Task: estimate the rev-vdW-DF2 result for the reaction CoCp2(g) + CH3CH2OH(g) → Co(s) + 2 CpH(g) + CH3CHO(g) (remark: this method missed its lab check, putting depositions too far uphill).
Answer: reaction energy (electronic) 0.51 eV, ΔG_rxn (200 °C, each gas at 1 bar) -0.39 eV, ΔG_rxn (300 °C, each gas at 1 bar) -0.55 eV and ΔG_rxn (400 °C, each gas at 1 bar) -0.70 eV

Task: estimate the RPBE//rev-vdW-DF2 result for the reaction 7 Al(CH3)3(g) + ZrF4(g) → ZrAl3(s) + 4 AlF(g) + 21 CH3(g) (remark: this method missed its lab check, putting depositions too far uphill).
Answer: reaction energy (electronic) 39.85 eV, ΔG_rxn (200 °C, each gas at 1 bar) 27.13 eV, ΔG_rxn (300 °C, each gas at 1 bar) 24.87 eV and ΔG_rxn (400 °C, each gas at 1 bar) 22.65 eV

Q: What does RPBE//rev-vdW-DF2 give for the reaction 3 HfF4(g) + 6 (CH3)2NNH2(g) → Hf3N4(s) + 6 CH3NCH2(g) + 2 NH3(g) + 12 HF(g) (remark: this method missed its lab check, putting depositions too far uphill)?
A: The reaction energy (electronic) is 9.88 eV, the ΔG_rxn (200 °C, each gas at 1 bar) is 1.68 eV, the ΔG_rxn (300 °C, each gas at 1 bar) is 0.18 eV and the ΔG_rxn (400 °C, each gas at 1 bar) is -1.33 eV.

Q: What does optB88-vdW//rev-vdW-DF2 give for the reaction Ru(cymene)(chd)(g) + 69/4 O2(g) → Ru(s) + 16 CO2(g) + 17/2 H2(g) + 5/2 H2O(g) (chd: 1,3-cyclohexadiene, cymene: p-cymene) (remark: this method missed its lab check, putting depositions too far uphill)?
A: The reaction energy (electronic) is -68.16 eV, the ΔG_rxn (200 °C, each gas at 1 bar) is -74.20 eV, the ΔG_rxn (300 °C, each gas at 1 bar) is -75.22 eV and the ΔG_rxn (400 °C, each gas at 1 bar) is -76.27 eV.

Q: What does RPBE//rev-vdW-DF2 give for the reaction Mo(PhMe)2(g) + 6 H2(g) → Mo(s) + 7 C2H4(g) (remark: this method missed its lab check, putting depositions too far uphill)?
A: The reaction energy (electronic) is -0.23 eV, the ΔG_rxn (200 °C, each gas at 1 bar) is -0.75 eV, the ΔG_rxn (300 °C, each gas at 1 bar) is -1.01 eV and the ΔG_rxn (400 °C, each gas at 1 bar) is -1.25 eV.

Q: What does r2SCAN+rVV10//rev-vdW-DF2 give for the reaction Ta(CH3O)5(g) + 9/2 Al(CH3)3(g) → Al3Ta(s) + 3/2 Al(CH3O)(CH3)2(g) + 7/2 CO(g) + 21/2 CH4(g) (remark: this method missed its lab check, putting depositions too far uphill)?
A: The reaction energy (electronic) is -0.11 eV, the ΔG_rxn (200 °C, each gas at 1 bar) is -5.69 eV, the ΔG_rxn (300 °C, each gas at 1 bar) is -6.77 eV and the ΔG_rxn (400 °C, each gas at 1 bar) is -7.82 eV.

Task: estimate the r2SCAN+rVV10//rev-vdW-DF2 result for the reaction Rh(CH2CHCH2)3(g) + 9/4 chd(g) → Rh(s) + 15/4 C6H6(g) + 21/4 H2(g) (chd: 1,3-cyclohexadiene) (remark: this method missed its lab check, putting depositions too far uphill).
Answer: reaction energy (electronic) -0.88 eV, ΔG_rxn (200 °C, each gas at 1 bar) -5.06 eV, ΔG_rxn (300 °C, each gas at 1 bar) -5.72 eV and ΔG_rxn (400 °C, each gas at 1 bar) -6.39 eV

Task: estimate the optB88-vdW//rev-vdW-DF2 result for the reaction 2 Ni(EtCp)2(g) + SiH2I2(g) → Ni2Si(s) + 4 cyclo[C(CHCH3)CHCHCHCH](g) + 3 H2(g) + I2(g) (remark: this method missed its lab check, putting depositions too far uphill).
Answer: reaction energy (electronic) 2.48 eV, ΔG_rxn (200 °C, each gas at 1 bar) -1.42 eV, ΔG_rxn (300 °C, each gas at 1 bar) -2.10 eV and ΔG_rxn (400 °C, each gas at 1 bar) -2.78 eV